Calculated properties

Within r²SCAN+rVV10, the reaction Ge-Ge + HCl → Ge-Cl + H-Ge of one molecule with one Ge-Ge bond in GeSe glass (one 2.59 Å bond picked to give a low product, attacked Ge with 2 Se + 1 Ge and leaving Ge with 3 Se + 1 Ge at 107°/116°/122° to the bond) (remark: a learned potential made the glass) is found to have a calculated HOMO–LUMO gap at Γ of the initial molecule-free cell of 0.94 eV.
Within HSE06 ΔSCF on r²SCAN geometries, a Ga atom (neighbours O at 1.82, 1.83 and 1.87 Å; H at 1.65 Å; nearest metal Ga at 3.07 Å; 1.65 Å from the defect) at interstitial H (charge -1; as H on metal; nearest metals Ga at 1.7 Å, In at 2.1 Å, Zn at 3.5 Å, Ga at 3.6 Å and Ga at 3.8 Å) in amorphous In-Ga-Zn oxide (In:Ga:Zn = 1:2:1) (remark: not checked against measurements; a learned potential made the glass; usually not the lowest form at this charge; includes a lasting rearrangement of the glass; without the cell's charged background, about 0.2 eV higher per unit of positive charge) is found to have a Ga 2p core-level binding energy shift relative to the Ga average in the defect-free film of -0.33 eV.
the reactant complex of the gas-phase abstraction Ru(CH2CHCH2)2(cod) + CH3 → Ru(cyclo[CH2CH2CHCHCH2CHCHCH])(CH2CHCH2)2 + CH4 (doublet; cod: 1,5-cyclooctadiene) was studied in PW6B95-D3(BJ)//ωB97X-D3(BJ) (remark: not checked against measurements), where its H_rel (298 K, separated reactants as zero) equals -3.8 kJ/mol.
The etch step (*N)2(*NH)Si(CF3) + HF(g) → (*N)2(*NH)SiF + CHF3(g) (HF replacing CF3) on (0001) surface of β-Si3N4 terminated by NH2 (6.0 nm⁻²) and NH (6.0 nm⁻²) (1.50 nm² surface cell) was studied in RPBE//r²SCAN+rVV10 (remark: r2SCAN+rVV10 missed its lab check on barriers; a higher saddle may lie on the way; a lower path may exist), where its intrinsic activation barrier (referenced to the adsorbed reactants) equals 2.24 eV, its barrier height relative to the separated reactants equals 1.91 eV and its ΔE‡_rev (adsorbed products → TS) equals 3.95 eV.
Within LAK on r²SCAN geometries, an In atom (bonded to 5 O and 1 H; to 6 O without the defect; 2.19 Å from the defect) at an O vacancy holding two H (charge 0; as two H on metals; the missing O was bonded to 1 Ga and 3 Zn; nearest metals Zn at 1.9 Å, Zn at 2.0 Å, Zn at 2.5 Å, Ga at 3.2 Å and Zn at 3.3 Å) in a-InGaZnO (In:Ga:Zn = 2:1:3) (remark: such values missed their lab check, which had only other elements; a learned potential made the glass) is found to have a ¹¹⁵In quadrupole coupling C_Q (eQV_zz/h) of -316 MHz.
Within optB88-vdW//rev-vdW-DF2, the reaction SiH3N(CH3)2* → SiH2N(CH3)2* + H* on Si-terminated C54-TiSi2(111) precovered with 1.7 C6H6 per nm² (1.82 nm² cell) (remark: the same calculation in rev-vdW-DF2 missed its lab check on clean surfaces' barriers; the clean surface's cell may differ in width) is found to have an ETS(covered) − ETS(clean), both relative to the gas phase of -0.07 eV.
Within DD-PBE0, Si in place of Hf at the (011) twin boundary in m-HfO2 (charge state 0, single solute atom in a 1.13 nm² boundary cell) (remark: not checked against measurements) is found to have an energy change on moving the solute from a substitutional site in bulk HfO2 to the most stable segregation site of -2.11 eV.
a-In-Al-O (In:Al = 2:1) containing an H_i defect (site-averaged) was studied in r²SCAN (remark: a learned potential made the glass; not checked against measurements), where its lowest single-hop oxygen-to-oxygen proton migration barrier, charge +1 equals 0.70 eV.
gaseous Se(vinyl) (name: vinylselenium) was studied in binary-encounter-Bethe (BEB) theory on Hartree-Fock orbitals with an ωB97M-V threshold (remark: this method missed its lab check), where its peak electron-impact total ionization cross section (TICS) equals 8.89 Å².
Pd in place of one Co atom 0.1 Å below the Co/Si-terminated CoSi(100) surface was studied in RPBE on rescaled rev-vdW-DF2 geometries (remark: the same calculation in rev-vdW-DF2 missed its lab check on pure metals; the clean slab may be magnetic), where its formation energy of substitutional Pd on the Co site, referenced to solid Pd and ferromagnetic solid Co equals -0.61 eV.
Within HISS, N_O near the Al2O3/Al0.25Ga0.75N(0001) interface (4.5 Å into amorphous Al2O3 from interface 2 (N face, (000-1), of Al0.25Ga0.75N), site bonded to 3 Al) (remark: one site in one model; the same calculation in HSE06 missed its lab check) is found to have an ε(+1/0) − E_VBM, Al0.25Ga0.75N of 1.76 eV and an ε(0/-1) − E_VBM, Al0.25Ga0.75N of 2.41 eV.
Within r²SCAN+rVV10, a perovskite superlattice with CaTiO3 and CaHfO3 layered parallel to the (110) plane (P21/c symmetry, alternating blocks of 1 and 1 cation planes, mechanically free) (remark: not checked against measurements) is found to have a mean bond distance around Ca of 2.439 angstrom, a smallest nearest-neighbor distance around Ca of 2.300 angstrom, an effective coordination number of Ca of 6.7, a maximum Ca displacement from the ideal position of 0.31 angstrom, a mean bond distance around Hf of 2.066 angstrom and a smallest nearest-neighbor distance around Hf of 2.051 angstrom.
Within r²SCAN, an O atom (bonded to 4 In; to 3 In without the defect; 3.67 Å from the defect) at an O vacancy (charge 0; the missing O was bonded to 3 In; nearest metals In at 1.9 Å, In at 2.0 Å, In at 2.3 Å, In at 2.5 Å and In at 3.4 Å) in In2O3 in the amorphous phase (remark: such values missed their lab check; a learned potential made the glass; it may ionize in a larger cell; includes a lasting rearrangement of the glass) is found to have a ¹⁷O quadrupole coupling constant (C_Q) of -1.71 MHz and a η (EFG) of 0.66.
Sn_6 on Ru(0001) with every fcc hollow filled by H (lowest-energy structure found, unreacted with the surface) was studied in r²SCAN+rVV10 (remark: this method missed its lab check; includes the adatoms' reaction with the surface's H; a larger cell may hold a lower, longer shape; rests on an intact structure that is metastable against reacting with the surface), where its energy gain per atom on clustering of isolated adatoms (positive if clustering is favourable) equals -0.14 eV and its E_detach (one atom to an isolated adatom) equals -0.98 eV.
One impact of a neutral 15 eV Ar atom on initially bare Cu(111) after adding 9.1 Cl per nm² (normally incident, aimed 0.84 Å from Cl at height 1.6 Å and 0.17 Å from Cu at depth 0.4 Å, substrate temperature 0 K, depths relative to the highest substrate atom, negative above it) was studied in r²SCAN molecular dynamics (remark: the total energy wasn't well conserved; one trajectory, not a mean), where its potential energy change at 1.3 fs equals -0.01 eV, its potential energy change at 8.9 fs equals 0.06 eV, its potential energy change at 16.6 fs equals 0.89 eV, its potential energy change at 24.9 fs equals 4.51 eV, its potential energy change at 31.1 fs equals 6.40 eV and its potential energy change at 38.7 fs equals 5.37 eV.
Within DD-PBE0 on HSE06 geometries, the complex formed by an Al atom occupying a Ga lattice site and a F atom occupying a N lattice site (AlGa–FN) in alpha-GaN (charge +1, spin 1/2, about Cs symmetry, nucleus: N with 4 Ga at 1.94 Å, 1.94 Å from the atom with the most spin) (remark: this charge is never the stable one) is found to have a ¹⁴N Fermi contact hyperfine constant of 31.1 MHz, a dipolar hyperfine coupling T of ¹⁴N (A∥ = A_iso + 2T) of 3.55 MHz, a ¹⁴N NQCC of -0.12 MHz and a net unpaired spin inside the atomic Voronoi polyhedron of 0.078 electrons.
a P-3m1 hexagonal La2O3 (0001) film, free-standing, 4 cation layers (3.9 × 3.9 × 6.1 Å cell setting, 2×2 lateral supercell, uptake of 1 NH3 per 53 Å² of each surface) was studied in one-shot HSE06 on r²SCAN+rVV10 orbitals and geometries (remark: not checked against measurements; sensitive to the arrangement of H), where its IE shift vs. bare film (from bulk Ev, avg. of both faces) equals -1.11 eV.
An O atom (bonded to 2 In and 2 Zn; 2.91 Å from the defect) at an O vacancy (charge +2; the missing O was bonded to 1 In and 2 Zn; nearest metals Zn at 2.1 Å, Zn at 2.1 Å, In at 2.5 Å, In at 3.4 Å and Zn at 3.5 Å) in indium zinc oxide (amorphous, 1 In per 1 Zn) was studied in HSE06 on r²SCAN geometries (remark: such values missed their lab check; a learned potential made the glass), where its ¹⁷O quadrupole coupling constant (C_Q) equals 2.11 MHz.
the H adatom on CH3-precovered, Si-terminated NiSi2(111) (5.2 CH3 per nm²) (surface cell area 1.15 nm²) was studied in optB88-vdW//rev-vdW-DF2 (remark: the same calculation in rev-vdW-DF2 missed its lab check on clean surfaces), where its formation energy referenced to gas-phase H2 equals -0.27 eV and its shift in adsorption energy vs. the clean surface (positive if weaker) equals 0.03 eV.
Within PBEsol + Landauer transport, the (10-16)[1-210] symmetric tilt grain boundary in hcp Ti (remark: the same calculation in r2SCAN missed its lab check; its magnetic state is unsure) is found to have a specific resistance, ↑ spin channel only of 4.33 fΩ m² and a specific resistance for spin-down electrons of 4.33 fΩ m².
Within HSE06-D3(BJ)//r²SCAN+rVV10 with a ωB97M-V cluster correction, the etch step (*Ge)GeF3 + *Ge-F → *Ge + *Ge + GeF4(g) (GeF4 leaving, with a neighbour's F; once the site has reacted with 2 F2) on (110) surface of germanium with every outermost atom terminated by a single fluorine atom (1.36 nm² surface cell) (remark: r2SCAN+rVV10 missed its lab check on barriers) is found to have an activation energy barrier of 1.11 eV.
2H-phase MoS2 (P63/mmc) with 12.5% substitution of Zr for Mo (dopant density 2.3×10²¹ cm⁻³) (layered bulk crystal, periodic neutral dopants, pristine r2SCAN+rVV10 cell, no SOC) was studied in r²SCAN on r²SCAN+rVV10 geometries (remark: not checked against measurements), where its EF depth below EV (undoped host in the RBA, same hole density p) equals 0.880 eV and its rigid-band density of states at the Fermi level of the undoped host at the same hole concentration equals 1.8e+22 per eV per cm³.
A Zn atom (bonded to 4 O; 3.61 Å from the defect) at an O vacancy (charge +2; the missing O was bonded to 1 Ga and 2 Zn; nearest metals Zn at 1.9 Å, Ga at 2.4 Å, Zn at 2.4 Å, Ga at 2.7 Å and Zn at 2.8 Å) in gallium zinc oxide (amorphous, 1 Ga per 1 Zn) was studied in LAK on r²SCAN geometries (remark: such values missed their lab check; a learned potential made the glass), where its ⁶⁷Zn C_Q equals 15.9 MHz.
Within HSE06-D3(BJ)//r²SCAN+rVV10 with a ωB97M-V cluster correction, the etch step (*Si)3CH + CF3(g) → (*Si)3C• + CHF3(g) (CF3• taking H) on hydrogen-terminated 4H-SiC(000-1) with one C-H bond per top-layer C atom (0.98 nm² surface cell) (remark: r2SCAN+rVV10 missed its lab check on barriers; on the hexagonally stacked one of this polytype's two terraces; semilocal DFT tends to lower or remove radicals' barriers) is found to have an intrinsic activation barrier (referenced to the adsorbed reactants) of 0.30 eV, a barrier height relative to the separated reactants of 0.13 eV, a ΔE‡_rev (adsorbed products → TS) of 0.70 eV and an effective barrier (largest energy rise from an earlier to a later state along the pathway, including desorption) of 0.30 eV.
Within HSE, Ca on La's site next to Ca on La's site in rhombohedral LaAlO3 (R-3c) (in its lowest form at each charge) (remark: rough, as the host's stress is far from linear; not checked against measurements) is found to have a relaxation volume (charge state +1, electron reservoir at the VBM) of -3.0 Å3 and a V_rel (q = +1, EF = CBM) of -4.4 Å3.
the reaction CoCp(CO)2* → CoCp(CO)* + CO* on Si-terminated CoSi2(111) precovered with 16.1 Si per nm² (surface cell area 1.49 nm²) was studied in rev-vdW-DF2 (remark: this method missed its lab check on clean surfaces' barriers), where its activation energy from the adsorbed reactant equals 0.86 eV, its ETS − E(gas-phase reactant) equals 0.00 eV and its ETS(covered) − ETS(clean), both relative to the gas phase equals 0.47 eV.
Within LDA on PBEsol geometries, randomly placed interstitial B atoms in Co (P63/mmc) (12.0 per 100 lattice sites, begun with parallel moments) (remark: from only two cells; many defects may have changed form on relaxing; a cell changed shape, which a film might not allow) is found to have an electronic density of states at the Fermi energy, N(EF) of 0.98 states/(eV atom).
Within r²SCAN+rVV10, the etch step (*Si)GeH3 → *SiH + GeH2(g) (GeH2 leaving; once the site has reacted with 2 H2) on dimerized Si0.5Ge0.5(100)-(2×1) with all dimer atoms singly capped by hydrogen (on the Ge atom starting with three Ge–H bonds (1.53, 1.53, 1.54 Å) and one Ge–Si bond (2.40 Å), rupture of the 1.53 and 2.40 Å bonds, 1.22 nm² per cell) (remark: may include the relief of strain in an etched pit; one random arrangement of the alloy) is found to have a zero-point energy correction to ΔE_rxn, products separated of -0.14 eV.
Within r²SCAN+rVV10//rev-vdW-DF2, the reaction Al(N(CH3)2)(EtCp)* → Al(N(CH3)2)* + (EtCp)* on Al-terminated Ni2Al3(10-11) (remark: the same calculation in rev-vdW-DF2 missed its lab check) is found to have an activation energy from the adsorbed reactant of 0.46 eV.
Within transition-state theory on PBEsol, a single Fe adatom at a B step (with a triangular microfacet) of Pt(111) (remark: the same calculation in r2SCAN+rVV10 missed its lab check on barriers) is found to have a hop frequency per pathway along the bottom of the step at 25 °C of 860000 s⁻¹, a hop frequency per pathway along the bottom of the step at 100 °C of 1.7e+07 s⁻¹, a hop frequency per pathway along the bottom of the step at 250 °C of 5e+08 s⁻¹ and a hop frequency per pathway along the bottom of the step at 400 °C of 3.2e+09 s⁻¹.
Within RPBE//rev-vdW-DF2, the surface reaction CH3CH(CH3)NH_ads → CH3CH(CH3)N_ads + H_ads on NiSi(010) terminated by both Ni and Si atoms (axis convention b < a < c) is found to have an activation energy from the adsorbed reactant of 1.12 eV.
Within dielectric-dependent range-separated hybrid r²SCAN, scandium ad-atom on a single freestanding sheet of 2H-phase MoSe2 (remark: such values missed their lab check) is found to have a charge-state transition level (+2/+1) referenced to the VBM of 0.53 eV, a charge-state transition level (+2/+1) under the CBM of 1.91 eV and a (+2/+1) charge transition level relative to the vacuum level of -5.46 eV.